Task: estimate the transition-state theory on ωB97M-V//r2SCAN+rVV10 result for the reaction Mo(cht)(CO)3 → Mo(cht)(CO)2* + CO (Mo(cht)(CO)3 = tricarbonyl(cycloheptatriene)molybdenum) on amorphous HfO2 film surface with an areal OH density of 6.7/nm² (1.19 nm² surface unit cell, gas-phase pressure of 10 Pa) (remark: r2SCAN+rVV10 missed its lab check on sticking probabilities; one patch of a glass that a learned potential made; the saddle may be that of another motion).
Answer: Arrhenius activation energy of the reaction from the adsorbed state (250 °C) 1.45 eV, log10 of the rate constant of the reaction from the adsorbed state in s⁻¹ (250 °C) -1.9, log10 of the reverse rate constant in s⁻¹ (250 °C) 4.9 and log10 of the reaction probability per collision (250 °C) -9.2